First-principles data

crystal, case, theory, remark, isotropic ¹⁹⁵Pt hyperfine coupling a [MHz]
diamond cubic elemental silicon, "Pt substitutional, charge -1, spin 1/2, about C1 symmetry, nucleus: Pt with 4 Si at 2.31 to 2.34 Å, part of the defect and with the most spin", r2SCAN on HSE06 geometries, "transition-metal guests' couplings missed their lab check; not the lowest state that a search found; the ground state is unsure; much of the isotropic part may be the PAW potential's error; the orbital term is left out, and may be large; in a test radical the isotropic part was over 25% off the all-electron value", -338
β-trisilicon tetranitride, "Pt at the Si position, charge -1, spin 1/2, about C1 symmetry, nucleus: Pt with 4 N at 1.97 to 2.12 Å, part of the defect and with the most spin", r2SCAN on HSE06 geometries, "transition-metal guests' couplings missed their lab check; much of the isotropic part may be the PAW potential's error; the orbital term is left out, and may be large; in a test radical the isotropic part was over 25% off the all-electron value", -236